Calculated properties

Calculations on NpAlGa intermetallic (P6/mmm, no. 191) (1 + 1 superlattice) with MACE-MPA-0 (machine-learned potential) yield a G_VRH of 39.44 GPa, a polycrystalline Young's modulus (Hill) of 99.64 GPa, an elastic stiffness constant C11 of 114.3 GPa, an elastic stiffness constant C12 of 69.94 GPa, an elastic stiffness constant C13 of 42.29 GPa and an elastic stiffness constant C33 of 101.1 GPa.

With PET-OMat-S (machine-learned potential), we obtain for LaScZr2P4 (P2/m) (1 + 1 superlattice) a G_VRH of 58.56 GPa, a polycrystalline Young's modulus (Hill) of 147.4 GPa, an isotropic Poisson ratio (VRH) of 0.259, a longitudinal sound velocity vl (polycrystalline) of 6.032 km/s, a transverse elastic wave velocity in the polycrystal of 3.441 km/s and a Debye temperature from elastic wave velocities of 415.5 K.

Calculations on Co6Nb4SiGe (P-6m2, no. 187) (2 + 2 superlattice) with MACE-MPA-0 (machine-learned potential) yield a G_VRH of 94.14 GPa, a polycrystalline Young's modulus (Hill) of 248.2 GPa, an isotropic Poisson ratio (VRH) of 0.318, a longitudinal sound velocity vl (polycrystalline) of 6.326 km/s, a transverse elastic wave velocity in the polycrystal of 3.267 km/s and a Debye temperature from elastic wave velocities of 463.6 K.

With PET-OMAD-S (machine-learned potential), we obtain for BaSrPb4 intermetallic (P21/m, no. 11) (2 + 2 superlattice) (remark: doubtful: it relaxed to a cell whose proportions differ from the given one's by over 8%) a G_VRH of 12.42 GPa, a polycrystalline Young's modulus (Hill) of 32.68 GPa, an isotropic Poisson ratio (VRH) of 0.316, a longitudinal sound velocity vl (polycrystalline) of 2.359 km/s, a transverse elastic wave velocity in the polycrystal of 1.224 km/s and a Debye temperature from elastic wave velocities of 124.5 K.

Calculations on Na2SrSeS (P-3m1) (2 + 2 superlattice) with PET-OMat-S (machine-learned potential) yield a G_VRH of 20.16 GPa, a polycrystalline Young's modulus (Hill) of 50.27 GPa, an elastic stiffness constant C11 of 59.36 GPa, an elastic stiffness constant C12 of 21.46 GPa, an elastic stiffness constant C13 of 21.14 GPa and an elastic stiffness constant C33 of 52.12 GPa.

Calculations on barium strontium oxide (BaSrO2) (P-6m2, no. 187) (3 + 3 superlattice) with rigid-ion Morse (force field) yield a G_VRH of 30.92 GPa, a polycrystalline Young's modulus (Hill) of 79.75 GPa, an isotropic Poisson ratio (VRH) of 0.290, a longitudinal sound velocity vl (polycrystalline) of 4.306 km/s, a transverse elastic wave velocity in the polycrystal of 2.343 km/s and a Debye temperature from elastic wave velocities of 291.9 K.

Calculations on silver gallium sulfide (AgGaS2) (P-4m2, no. 115) with optPBE-vdW yield a G_VRH of 19.22 GPa, a polycrystalline Young's modulus (Hill) of 52.03 GPa, an elastic stiffness constant C11 of 95.97 GPa, an elastic stiffness constant C12 of 26.64 GPa, an elastic stiffness constant C13 of 50.36 GPa and an elastic stiffness constant C33 of 89.53 GPa. In the lab, AgGaS2 (I-42d) shows a shear modulus of 19 GPa and a Young's modulus of 52 GPa.

Calculations on VW2Si3C6 (P3m1) with PET-MAD-S 1.6 (machine-learned potential) yield a G_VRH of 106.4 GPa, a polycrystalline Young's modulus (Hill) of 275.8 GPa, an elastic stiffness constant C11 of 369.2 GPa, an elastic stiffness constant C12 of 130.2 GPa, an elastic stiffness constant C13 of 140.5 GPa and an elastic stiffness constant C33 of 481.2 GPa.